First-principles data

WMoSe4 [P-6m2] by DFT-PBE → average electron effective mass 0.49 m_0
AlGaIn2O6 [R3, rhombohedral] by WC → average electron effective mass 0.22 m_0
Mo4S4Se3Te [Pm, monoclinic] by rSCAN → average electron effective mass 0.63 m_0
ZrHfPb2O6 [P4mm, tetragonal], 1:1 superlattice by DFT-PBEsol → average electron effective mass 0.32 m_0
Zn2HgCdSe2Te2 [Pmm2, orthorhombic], 1:1 superlattice by mBJ → average electron effective mass 0.14 m_0
ZrHfCl8 [P-1, triclinic], 2:2 superlattice by vdW-DF-cx (remark: doubtful) → average electron effective mass 4.16 m_0
TiZrSr2O6 [P4/mmm, tetragonal], 1:1 superlattice by DFT-r2SCAN (remark: doubtful) → average electron effective mass 0.73 m_0
Zn6SSe5 [Cm] by DFT (LDA) → average electron effective mass 0.10 m_0
Sn2Ge2SeSTe2 [Pm, monoclinic], 2:2 superlattice by DFT-PBEsol (remark: doubtful: the gap is so narrow that the bands may be inverted) → average electron effective mass 0.42 m_0
AlGaPAs [P-4m2], 4 + 4 superlattice by DFT-PBEsol → average electron effective mass 0.32 m_0
rhombohedral LaAlO3 [R-3c] by BLYP → average electron effective mass 1.24 m_0
Zr2S3Te [C2, monoclinic] by DFT-PBE → average electron effective mass 0.94 m_0
AlGaIn2As2P2 [Pmm2, orthorhombic], 2:2 superlattice by PBE+D3 → average electron effective mass 0.08 m_0
PdCs2C2 [P-3m1, trigonal] by DFT-r2SCAN (remark: doubtful) → average electron effective mass 0.47 m_0
Al2GaInP4 [P-4m2, tetragonal], 1:1 superlattice by revPBE → average electron effective mass 0.20 m_0
Hg2CdZnMg2Te6 [Pmn21, orthorhombic], 2:2 superlattice by DFT-r2SCAN → average electron effective mass 0.10 m_0